DFT results

Task: estimate the optB88-vdW result for rhombohedral HfZrC₂ (space group R3̄m) (shear strain of +4.5% between the [11̄00] and [0001] directions).
Answer: mean density of states in a window of roughly ±0.2 eV centred on EF 0.142 states/eV per atom, strain energy Es 15.13 meV per atom and σ_shear 8.442 GPa

Q: What does RPBE give for hexagonal Ag₇Mg (space group P6̄m2)?
A: The mean density of states in a window of roughly ±0.2 eV centred on EF is 0.314 states/eV per atom.

Task: estimate the DFT (PBE) result for cubic Ca₃Pb (space group Pm3̄m) (remark: doubtful).
Answer: mean density of states in a window of roughly ±0.2 eV centred on EF 0.301 states/eV per atom

Q: What does r2SCAN meta-GGA give for cubic TiMo (space group Pm3̄m)?
A: The mean density of states in a window of roughly ±0.2 eV centred on EF is 1.724 states/eV per atom and the total-energy difference E − E_Cmmm is 61.34 meV per atom.